Simulation summary

InTi (#221) by r2SCAN (remark: doubtful) => density of states within about 0.2 eV of the Fermi energy 1.037 states/eV per atom, maximum local spin moment 0.380 μB
Ga2CuCo (#31) by PBE => density of states within about 0.2 eV of the Fermi energy 0.514 states/eV per atom
Pt2Li (#227) by PBEsol (remark: doubtful) => density of states within about 0.2 eV of the Fermi energy 0.383 states/eV per atom
Ag3Pt (#221) by r2SCAN => density of states within about 0.2 eV of the Fermi energy 0.287 states/eV per atom, ⟨vF⟩ 9.810 10⁵ m/s, G_VRH 36.71 GPa, VRH Young's modulus 101.1 GPa, second-order elastic constant C11 163.5 GPa, second-order elastic constant C12 123.0 GPa
rock-salt ScN (Fm-3m), +3% biaxial strain in the (001) plane by PW91 => density of states within about 0.2 eV of the Fermi energy 0.019 states/eV per atom
Ru7Ni (P4/mmm) by vdW-DF => density of states within about 0.2 eV of the Fermi energy 1.927 states/eV per atom
Si2CGe (#25), +4.5% shear strain between [100] and [001] by GFN1-xTB (tight binding) => density of states within about 0.2 eV of the Fermi energy 0.103 states/eV per atom, elastic strain energy 6.937 meV atom⁻¹, σ_shear 2.955 GPa
Al3AuLa (#107) by revPBE => density of states within about 0.2 eV of the Fermi energy 0.269 states/eV per atom
WTa5N3 (#8), -2% biaxial strain in the (100) plane by r2SCAN => density of states within about 0.2 eV of the Fermi energy 0.400 states/eV per atom, elastic strain energy 19.32 meV atom⁻¹, avg. in-plane stress (+ = tension) -12.14 GPa
RhNb (#123) by rSCAN => density of states within about 0.2 eV of the Fermi energy 0.799 states/eV per atom, ⟨vF⟩ 6.269 10⁵ m/s
SnPb (#119) by optB88-vdW => density of states within about 0.2 eV of the Fermi energy 0.598 states/eV per atom, ⟨vF⟩ 11.53 10⁵ m/s
GaS (P63/mmc), started as NiAs type by PBE+D4 => density of states within about 0.2 eV of the Fermi energy 0.298 states/eV per atom, ⟨vF⟩ 7.396 10⁵ m/s, relative total energy (P63/mmc phase taken as zero) 227.5 meV atom⁻¹
TiOHCl (#25), -1.6% biaxial strain in the (001) plane by PBE => density of states within about 0.2 eV of the Fermi energy 0.372 states/eV per atom, ⟨vF⟩ 2.422 10⁵ m/s, electron spin polarization in an energy window around EF 1.99 %, maximum local spin moment 0.611 μB
PbGe2C (#160), +0.8% biaxial strain in the (11-20) plane by LAK => density of states within about 0.2 eV of the Fermi energy 0.073 states/eV per atom
ReMoSSe3 (#156) by PBE+D3(BJ) => density of states within about 0.2 eV of the Fermi energy 0.578 states/eV per atom
WSiC2 (#186), +1.5% biaxial strain in the (0001) plane by PBE => density of states within about 0.2 eV of the Fermi energy 0.476 states/eV per atom, elastic strain energy 7.135 meV atom⁻¹, avg. in-plane stress (+ = tension) 6.400 GPa
TaTi (#166) by PBEsol => density of states within about 0.2 eV of the Fermi energy 1.547 states/eV per atom, ⟨vF⟩ 4.029 10⁵ m/s
AlGaNSb (#156) by PBE => density of states within about 0.2 eV of the Fermi energy 0.353 states/eV per atom
TaTiC2 (#166), -1% uniaxial strain along [0001] by WC => density of states within about 0.2 eV of the Fermi energy 0.290 states/eV per atom, ⟨vF⟩ 6.780 10⁵ m/s
rock-salt NiO, -2% biaxial strain in the (110) plane by PBE => density of states within about 0.2 eV of the Fermi energy 0.586 states/eV per atom, ⟨vF⟩ 3.029 10⁵ m/s, electron spin polarization in an energy window around EF 4.38 %, maximum local spin moment 1.416 μB, elastic strain energy 5.257 meV atom⁻¹, avg. in-plane stress (+ = tension) -4.595 GPa; vs observed: unstrained NiO (Fm-3m): ordered moment 2 μB (for Ni, bulk)
Sn (#225), +2.4% uniaxial strain along [111] by RPBE+SOC => density of states within about 0.2 eV of the Fermi energy 0.540 states/eV per atom, ⟨vF⟩ 14.78 10⁵ m/s
SbTe (#194), started as NiAs type by r2SCAN => density of states within about 0.2 eV of the Fermi energy 0.504 states/eV per atom, ⟨vF⟩ 9.766 10⁵ m/s
Ni2ThGe2 (#139), +1.5% biaxial strain in the (001) plane, other dimensions held by LAK => density of states within about 0.2 eV of the Fermi energy 0.526 states/eV per atom
Ru2WTa (#47), at 20 GPa by LDA => density of states within about 0.2 eV of the Fermi energy 0.931 states/eV per atom, ⟨vF⟩ 4.769 10⁵ m/s